Simulation summary

| Compound | Case | Method | Remark | ²⁹Si Fermi contact term [MHz] | b(²⁹Si) (A∥ = a + 2b) [MHz] |
|---|---|---|---|---|---|
| Si | silicon interstitial (Si_i), charge -1, spin 1/2, about C2v symmetry, nucleus: Si with 5 Si at 2.35 to 2.46 Å, 2.46 Å from the atom with the most spin, mean of 2 alike | DD-PBE0 on HSE06 geometries | probably depends on the cell's size; sensitive to the k-mesh; the isotropic part lacks core polarization | 16.1 | 0.50 |